With HSE06 on r²SCAN geometries, we obtain for an O atom (bonded to 1 In, 1 Ga and 1 Zn; 3.06 Å from the defect) at an O vacancy holding one H (charge -1; as H on metal; the missing O was bonded to 2 In and 1 Ga; nearest metals Ga at 1.8 Å, In at 2.2 Å, In at 2.5 Å, Ga at 3.2 Å and In at 3.5 Å) in a-InGaZnO4 at a low density of 5.24 g/cm³ (remark: such values missed their lab check; a learned potential made the glass; metals trap two of the electrons, and in HSE06 such forms are almost never as stable as charge +1; includes a lasting rearrangement of the glass) a ¹⁷O C_Q of 5.25 MHz.